monoclinic W9NiSi6 (C2, no. 5), neutral vacant Si site (next to 2 Si and 8 W), supercell size: 32 atoms | HSE06 | DOS near EF (about ±0.4 eV): 0.339 states/eV per atom
cubic MgScCu4 (F-43m, no. 216) | AM05 | DOS near EF (about ±0.4 eV): 0.506 states/eV per atom
cubic IrRhIn2 (Fm-3m, no. 225) | PET-MAD-S 1.6 (machine-learned potential) | mean atomic volume: 16.7 Å3/atom
SrMg11Ni (C2/m), neutral Mg-on-Ni antisite, 52-atom cell | r²SCAN+rVV10 | DOS near EF (about ±0.4 eV): 0.497 states/eV per atom
cubic La3Te4 (I-43d, no. 220), Br-on-Te substitution, 1/16 substitution | r²SCAN+SOC (remark: doubtful: it includes the strain energy of another functional's geometry) | substitution energy E_sub: -0.04 eV
inverse Heusler Mn2CoSb | LDA | DOS near EF (about ±0.4 eV): 0.844 states/eV per atom | near-EF spin polarization: 63.29 % | largest single-site spin moment (m_max): 2.828 μ_B
monoclinic Mg9LaSc2 (C2/m, no. 12), neutral vacant Mg site (10-fold site), supercell size: 36 atoms | HSE06 | DOS near EF (about ±0.4 eV): 0.694 states/eV per atom
orthorhombic TiMo2NbTe8 (Pmm2, no. 25) | rev-vdW-DF2 | mean atomic volume: 25.8 Å3/atom
orthorhombic ZnSiO3 (zinc metasilicate) (Pnma, no. 62) | HISS | calculated lowest direct band-gap energy E_dir: 7.153 eV
(010) orthorhombic Na3BrI2 surface (Immm, no. 71), 9.4 Å thick film | TASK (remark: doubtful: the result may have an error that comes from the set-up or the analysis) | calculated lowest direct band-gap energy E_dir: 6.101 eV
tetragonal Ta4NbW11Ge4Si28 (I4mm, no. 107) | HSE06 | DOS near EF (about ±0.4 eV): 0.192 states/eV per atom
(110) tetragonal RuIr4Co3 surface (P4/mmm, no. 123), 3.7 Å thick film | r²SCAN | surface formation energy: 2.75 J m-2
(100) tetragonal SnTe3 surface (P4/nmm, no. 129), 11.0 Å thick film | PBEsol | calculated electronic band gap: 0.00 eV
TaPt2 (Immm) | PET-MAD-S 1.6 (machine-learned potential) (remark: without LO-TO splitting) | highest phonon wavenumber at q = 0 (without LO–TO splitting): 166 cm^-1
monoclinic Sr2Ta2O7 (strontium pyrotantalate) (C2/m, no. 12), N-on-O substitution (3-fold site), 1/21 substitution | HSE06 | calculated maximum gap around the Fermi energy: 2.525 eV | calculated gap between the highest occupied and lowest unoccupied levels: 2.369 eV | cell spin magnetic moment: 1 μ_B | largest single-site spin moment (m_max): 0.669 μ_B; vs measured: undoped Sr2Ta2O7 (Cmcm): band gap 4.55 eV (powder)
tetragonal Nb3WMo4 (P4/mmm, no. 123) | r²SCAN+SOC | DOS near EF (about ±0.4 eV): 0.552 states/eV per atom
B-vanadium pentoxide (C2/c, no. 15), Ag-on-vanadium substitution, 1/8 substitution | DD-RSH-CAM | calculated gap between the highest occupied and lowest unoccupied levels: 1.555 eV
orthorhombic La2Pd4GaAl3 (C222, no. 21), neutral H at an interstitial site, supercell size: 30 atoms | OFR2 | DOS near EF (about ±0.4 eV): 0.614 states/eV per atom
chalcopyrite zinc tin arsenide (I-42d, no. 122) | HSE06 | calculated maximum gap around the Fermi energy: 0.671 eV | calculated gap between the highest occupied and lowest unoccupied levels: 0.671 eV; vs measured: band gap 0.73 eV (chalcopyrite, 300 K)
(010) monoclinic Ca3Pd2Sn3 surface (C2/m, no. 12), 9.2 Å thick film | HSE12s (remark: doubtful: it includes the strain energy of another functional's geometry) | surface formation energy: 0.95 J m-2
tetragonal SnGeSi4 (I-4m2, no. 119) | PBEsol (remark: doubtful: the gap is so narrow that the bands may be inverted) | orientationally averaged effective hole mass (harmonic average): 0.154 m_0
tetragonal MgZrSb (I4/mmm, no. 139) | rev-vdW-DF2 (remark: doubtful: it includes the strain energy of another functional's geometry) | E_form: -0.52 eV per atom
tetragonal RhCo2Ni (P4mm, no. 99) | PBEsol (remark: without LO-TO splitting) | highest phonon wavenumber at q = 0 (without LO–TO splitting): 262 cm^-1
hexagonal Pu2Ir3Rh3B4 (P6/mmm, no. 191), neutral Ir on the Rh site, supercell size: 24 atoms | LDA | DOS near EF (about ±0.4 eV): 1.127 states/eV per atom | near-EF spin polarization: 75.10 % | cell spin magnetic moment: 20.76 μ_B | largest single-site spin moment (m_max): 4.784 μ_B
(110) cubic TiRuCoAl surface (F-43m, no. 216), 4.2 Å thick film | r²SCAN+rVV10 | surface formation energy: 2.84 J m-2
stannite-type Cu2CdGeTe4, Ga-on-Cd substitution, 1/5 substitution | r²SCAN (remark: doubtful) | substitution energy E_sub: 0.48 eV
orthorhombic SrI2 (strontium iodide) (Pbca, no. 61), (010) facet, 7.6 Å thick film | HSE06 | calculated lowest direct band-gap energy E_dir: 4.765 eV
triclinic Cs3Li3Fe3AsS5 (P1, no. 1), far configuration | rMS-RPBEl | calculated maximum gap around the Fermi energy: 0.240 eV | calculated gap between the highest occupied and lowest unoccupied levels: 0.077 eV
LiSc2NbN4 (Fmm2), Y substituting for Sc, 1 in 8 | B3PW91 | calculated maximum gap around the Fermi energy: 2.111 eV | calculated gap between the highest occupied and lowest unoccupied levels: 2.111 eV
monoclinic Pt7Sn3 (C2/m, no. 12) | r²SCAN+SOC | DOS near EF (about ±0.2 eV): 0.266 states/eV per atom
(11-20) trigonal Ta2VO6 surface (P-31m, no. 162), 5.2 Å thick film | HSE12s | largest single-site spin moment (m_max): 1.897 μ_B
tetragonal Tl2HgSiTe4 (I-42m, no. 121), neutral vacant Hg site, 32-atom supercell, elemental reference states | LDA (remark: doubtful: it includes the strain energy of another functional's geometry) | defect formation energy: 1.74 eV